| compound | system | theory | remark | result |
|---|---|---|---|---|
| amorphous Ga-Zn oxide (Ga:Zn = 5:1) | Ga atom (bonded to 4 O at 1.80 to 1.90 Å), defect-free, quenched sample 6 | r2SCAN meta-GGA | such values missed their lab check; a learned potential made the glass; the sign means little, as η is near 1 | gallium-71 quadrupolar coupling C_Q -11.6 MHz; EFG asymmetry parameter η 0.95 |
| indium gallium oxide (amorphous, 1 In per 2 Ga) | Ga atom (bonded to 5 O; 3.26 Å from the defect) at an O vacancy holding one H (charge +1; as H on metal; the missing O was bonded to 1 In and 2 Ga; nearest metals Ga at 1.8 Å, Ga at 1.9 Å, In at 2.1 Å, Ga at 3.0 Å and Ga at 3.3 Å) | HSE06 on r2SCAN geometries | such values missed their lab check; a learned potential made the glass | gallium-71 quadrupolar coupling C_Q 11.8 MHz |
| indium gallium oxide (amorphous, 1 In per 5 Ga) | Ga atom (bonded to 5 O at 1.83 to 2.19 Å), quenched sample no. 3, free of defects | HSE06 on r2SCAN geometries | such values missed their lab check; a learned potential made the glass | gallium-71 quadrupolar coupling C_Q 19.0 MHz |
| gallium zinc oxide (amorphous, 2 Ga per 1 Zn) | Ga atom (bonded to 4 O; 3.57 Å from the defect) at an O vacancy holding one H (charge -1; as H on metal; the missing O was bonded to 3 Ga; nearest metals Ga at 1.5 Å, Ga at 1.7 Å, Ga at 2.1 Å, Zn at 3.6 Å and Ga at 3.6 Å) | HSE06 on r2SCAN geometries | such values missed their lab check; a learned potential made the glass; metals trap two of the electrons | gallium-71 quadrupolar coupling C_Q -18.8 MHz |